Calculated properties

crystal & space group & system & method & on-site IFC along the stiffest principal axis (rest of the lattice fixed) [eV/Å²] & on-site force constant along the intermediate principal axis (all other atoms fixed) [eV/Å²] & self-force constant along the softest principal axis with the rest of the lattice frozen [eV/Å²] \\
\hline
HfO2 & Pca21 & Al on Hf's site next to N on O's site, charge +1, at a 3-fold site of O, C1 symmetry, atom: the defect's N, with 1 O, 1 Al and 1 Hf as neighbours & DFT-r2SCAN & 23.7 & 19.1 & 7.94 \\